DFT results

Formula & Symmetry & Method & Mean Bader atomic volume of lanthanum [Å3] & Mean Bader atomic volume of scandium [Å3] & Mean Bader atomic volume of silver [Å3] \\
\hline
La$_4$ScAg$_5$ & P4/mmm & DFT (r2SCAN) & 24.8 & 13.1 & 29.6 \\